DFT results

## monazite-type BiPO4
the Bethe-Salpeter equation for an X-ray absorption spectrum (on r²SCAN's bands) results
remark: at one of O's 4 sites
O K-edge XANES first-peak cross section (BSE): 1.82 Mb

## RbO3 (P21)
r²SCAN+rVV10 results
remark: the magnetic order is undecided
largest site-resolved magnetic moment: 0.29 Bohr magnetons
magnetic polarization J: 0.00 T
energy change from FM to the most stable non-FM ordering: -1 meV per magnetic atom

## Nb3Ru5B2 (P4/mbm, tetragonal)
phonons alone in r²SCAN, at 300 K results
electron MFP at 300 K (r²SCAN, incl. SOC correction if any): 5.8 nm
resistivity due to phonon scattering at 300 K, calculated with the r2SCAN functional and any correction for spin-orbit interaction: 101.82 μΩ·cm

## Hf3Zr2Si4 (P41212), (110) surface
DFT-r2SCAN results
surface energy per unit area: 1.98 J/m²

## InS (Fm-3m)
r²SCAN+rVV10, from the Fermi surface results
mean plasma energy ħω_p: 6.46 eV

## YPt2Si2 (I4/mmm)
r²SCAN+rVV10 results
mass density: 10.49 g cm⁻³
decomposition energy ΔEd (compound minus competing phases): 71 meV atom⁻¹
cohesive energy per atom: 6.34 eV per atom
density of states at the Fermi level: 0.54 per eV per atom

## melilite-type Sr2MgGe2O7
MPB, on r²SCAN with the gap of HSE06 results
lower wavelength bound of a waveguide's anomalous-dispersion regime: 661 nm

## BaZrTe3 (Pnma)
G0W0@r²SCAN, before the exciton results
theoretical G0W0 band gap without excitonic effects: 0.17 eV